Calculated properties

crystal & symmetry & case & method & remark & result \\
\hline
SiO$_{2}$(101) (α-cristobalite, 4.9 single silanols/nm²) & - & band of the O-H stretch of weakly hydrogen-bonded OH bonded to Si (2 modes per cell) at the reacting site before the step O-H* + SiMe2(NMe2)2 → O-SiMe(NMe2)2* + CH4, simulation cell of 1.6 nm² & rev-vdW-DF2 & - & mean internuclear distance r of the bonds taking part in the stretch 0.981 Å \\
β-Ga$_{2}$O$_{3}$ & - & Li dopant on a Ga site (LiGa), Ga site surrounded by 4 O atoms averaging 1.84 Å away, m$_{tot}$(q = -1) = 1 μB, m$_{tot}$(q = -2) = 0 μB, q = -2 not in its ground-state configuration & DD-r2SCAN & such values missed their lab check & E(q = -1, R$_{eq}$ of q = -2) − E(q = -1, R$_{eq}$ of q = -1) 1.37 eV; dimensionless Huang–Rhys coupling constant S for the defect relaxing in charge state -1 from its charge -2 geometry 32; effective vibrational energy ħΩ of the charge -1 state along the -1/-2 configuration coordinate 38 meV; E(q = -2, R$_{eq}$ of q = -1) − E(q = -2, R$_{eq}$ of q = -2) 1.47 eV; dimensionless Huang–Rhys coupling constant S for the defect relaxing in charge state -2 from its charge -1 geometry 32; effective vibrational energy ħΩ of the charge -2 state along the -1/-2 configuration coordinate 42 meV \\
ordered Hf$_{0.5}$Zr$_{0.5}$O$_{2}$ & Pc & Hf vacancy (VHf), polar orthorhombic phase, Hf and Zr in alternate (001) planes, charge -4, atom: O with 1 Zr at 1.96 Å and 1 Hf at 1.99 Å, 2.2 Å from the defect & HSE06 ΔSCF on r2SCAN geometries & such values missed their lab check & O 1s binding energy shift with respect to the corresponding site in the pristine bulk -1.45 eV; O 1s core-level binding energy shift relative to the average over O sites in the perfect crystal -1.69 eV \\
vacancy of Sb in free-standing monolayer antimonene (buckled honeycomb) & - & - & r2SCAN+rVV10 with spin–orbit coupling & depends on the cell's size; such values missed their lab check & trap level E$_{t}$ − E$_{v}$ (1+/0) -0.21 eV; trap depth E$_{c}$ − E$_{t}$ (1+/0) 1.44 eV; Fermi-level position of the +1/0 charge-state transition, with the vacuum level as zero -5.01 eV \\
gas-phase ion-pair formation e⁻ + TiF2(NMe2) → TiF(NMe2)⁺ + F⁻ + e⁻ & - & - & ωB97M-V//ωB97X-D3(BJ) & not checked against measurements & thermodynamic threshold energy at 0 K 9.70 eV \\
reaction Al(C2H5)(EtCp)* → Al(C2H5)* + (EtCp)* on Al/Ir-terminated IrAl(110) & - & - & RPBE//rev-vdW-DF2 & - & forward activation barrier from the adsorbed reactant 0.33 eV \\
a-InGaZnO$_{4}$ cooled at a rate of 270 × 10¹² K/s & - & In atom (bonded to 5 O; to 6 O without the defect; 2.37 Å from the defect) at an O vacancy (charge +2; the missing O was bonded to 2 In and 2 Zn; nearest metals In at 2.4 Å, Zn at 2.4 Å, In at 2.4 Å, Zn at 2.5 Å and Zn at 3.2 Å) & DFT-r2SCAN & not checked against measurements; a learned potential made the glass; without the cell's charged background, about 0.2 eV higher per unit of positive charge; with the core hole its sign may differ & In 1s binding energy shift without final-state effects, relative to the In average in the defect-free film 0.00 eV; In 1s binding energy shift in the initial-state approximation, relative to the same atom without the defect -0.07 eV \\
polycrystalline fluorite NiSi2 interconnect line with a 1 nm nonconducting liner & - & trench twice as deep as wide, 295 K, diffuse (p = 0) walls, grain length equal to conductor width & PBEsol + a Boltzmann-Landauer line model & not checked against measurements; some of the line model's inputs missed their lab checks; the grain boundaries' resistance may not be converged & R/L at 8 nm trench width 8910 Ω/μm; R/L at 10 nm trench width 4150 Ω/μm; R/L at 15 nm trench width 1140 Ω/μm; R/L at 20 nm trench width 485 Ω/μm; R/L at 50 nm trench width 41.0 Ω/μm; R/L at 12 nm trench width 2290 Ω/μm \\
W & Im-3m & in tension along [111], other stresses relaxed & DFT-r2SCAN & - & elastic modulus E in the small-strain limit 408 GPa \\
HfO$_{2}$ & Pca2$_{1}$ & Ta dopant on a Hf site (TaHf), most stable geometry for each charge state & DFT-r2SCAN & the supercell may bias an open shell's anisotropy; not checked against measurements & lowest principal elastic dipole moment at charge -1 and E$_{F}$ = E$_{v}$ (positive sign: defect expands the lattice) -0.9 eV; median eigenvalue of P$_{ij}$ for q = -1 and E$_{F}$ = E$_{v}$ (positive = lattice expansion) 2.8 eV; P$_{max}$(q = -1, E$_{F}$ = E$_{VBM}$), largest eigenvalue of the elastic dipole tensor (positive = expansion) 4.6 eV \\
gaseous TaF5(PH3) & - & name: pentafluoro(phosphine)tantalum & binary-encounter-Bethe (BEB) theory on Hartree-Fock orbitals with an ωB97M-V threshold & not checked against measurements; Hartree-Fock's electronic state may differ from DFT's & electron collisional ionisation rate coefficient in a Maxwellian plasma with kT_e = 2 eV 4.6e-17 m³/s; electron collisional ionisation rate coefficient in a Maxwellian plasma with kT_e = 3 eV 6.1e-16 m³/s; electron collisional ionisation rate coefficient in a Maxwellian plasma with kT_e = 5 eV 6.4e-15 m³/s; electron collisional ionisation rate coefficient in a Maxwellian plasma with kT_e = 10 eV 5e-14 m³/s \\
O/Ir(100) (fcc Ir) at 7.6 O atoms/nm² after random deposition and annealing & - & averaged over 2 independent structures, in-plane cell area 118 Å² & DFT-r2SCAN & not checked against measurements & share of surface-reflected electrons that conserve k∥ 0.41; interband reflection probability of electrons 0.38 \\
the reaction Rh(hfac)(CO)* → Rh(hfac)* + CO* on Rh(211) & - & hfac: hexafluoroacetylacetonate & harmonic transition-state theory on r2SCAN+rVV10//rev-vdW-DF2 & the same calculation in rev-vdW-DF2 missed its lab check on barriers; the slab's lower magnetic state isn't used & base-10 logarithm of the forward reaction rate constant in s⁻¹ at 200 °C 11.4; base-10 logarithm of the forward reaction rate constant in s⁻¹ at 300 °C 11.6; base-10 logarithm of the forward reaction rate constant in s⁻¹ at 400 °C 11.8; base-10 logarithm of the per-site reverse rate constant in s⁻¹ at 300 °C and unit coverages 10.6 \\
clean β-Si$_{3}$N$_{4}$(0001) surface & - & etch step CCl4(g) → CCl3 (near the surface, with no covalent bond to it) + Cl (on 1 Si), where the CCl3 is held as a cation (CCl4 breaking its C-Cl bond), in-plane cell area of 1.50 nm² & HSE06-D3(BJ)//r2SCAN+rVV10 & the surface is metastable, as it has a lower form & theoretical electronic band gap of the thin slab prior to the step, with surface states included 3.77 eV; E$_{HOMO}$ − E$_{vac}$ of the slab before reaction -6.76 eV; lowest unoccupied orbital energy of the initial slab on the absolute vacuum scale -2.99 eV \\
polar orthorhombic (Pca21) HfO2 with Ba on 3.12% of the cation sites and compensating vacancies on 1.56% of the O sites & - & (111) film at -1% biaxial strain, one quasi-random Hf31BaO63 cell & r2SCAN+rVV10 & not checked against measurements & unit-cell dimension a 5.230 Å; b 5.000 Å; cell parameter c 5.049 Å \\
[Ru(C$_{5}$HF$_{6}$O$_{2}$)(H$_{2}$O)$_{4}$]2+ cation in aqueous media & - & octahedral, doublet, ligand bound by 2 carbonyl O; ligand, in any protonation state: hexafluoroacetylacetonate & B3LYP-D4/C-PCM with no outer waters & - & bond length r(O-H) at the H bearing the most positive charge 0.975 Å; zero-point vibrational energy (ZPVE) 446.8 kJ/mol; ligancy of Ru 6 \\